DFT results

With HSE06, we obtain for RhSn4 in Ccce a density of states within about 0.2 eV of the Fermi level of 0.303 states/eV per atom.
Calculations on MgSbSe2I in C2/m with GW (G₀W₀@PBEsol) yield a theoretical band gap of 2.0 eV.
Calculations on neutral N at an interstitial site in Hf2TiGe2 in P4/mbm (30-atom cell, from the pure elements) with vdW-DF3-opt1 (remark: doubtful: it includes the strain energy of another functional's geometry) yield a formation energy of -3.6 eV.
With r2SCAN+D3(BJ), we obtain for the WSTe (110) surface in F-43m (9.0 Å film) a density of states within about 0.2 eV of the Fermi level of 0.381 states/eV per atom.
Calculations on a neutral Sn vacancy in Mg4Ag3Sn in R-3m (32-atom cell, from the pure elements) with HSE06 (remark: doubtful: it includes the strain energy of another functional's geometry) yield a formation energy of 0.5 eV.
With HSE06, we obtain for the ZrNiCuAl (11-20) surface in P-6m2 (10.3 Å film) a work function of 4.3 eV.
Calculations on a neutral Y self-interstitial in Y6Bi2Sb3Te in C2/m (36-atom cell) with r2SCAN+D3(BJ)-ATM yield a density of states within about 0.4 eV of the Fermi level of 0.375 states/eV per atom.
Calculations on YLuH2O2S2 in Pm with r2SCAN yield a mean distance from Y to its 3 nearest neighbours of 2.344 Å and a mean distance from Lu to its 3 nearest neighbours of 2.314 Å.